DFT results

HfNiPt2 (No. 123), Ta_{Hf}, 1 in every 8 substituted by PET-OMat-S (machine-learned potential) → substitution energy 1.64 eV